{"compound": "ordered Zr0.5Ti0.5Si2", "space_group": "F222", "system": "neutral silicon vacancy defect (next to 9 Si, 2 Ti and 3 Zr), cell size N_atoms = 36", "method": "PBE", "density of states within about 0.4 eV of the Fermi level [states/eV per atom]": 0.441}
{"compound": "ReSSe", "space_group": "P-3m1", "system": "2D slab, 1-layer", "method": "PBEsol", "density of states within about 0.2 eV of the Fermi level [states/eV per atom]": 0.535}